{"formula": "Pb2CdSnS4", "sg": "R3m", "xc": "BLYP", "remark": "doubtful: this method may have relaxed the cell to another structure than the given one", "calculated VBM–CBM gap [eV]": 1.06}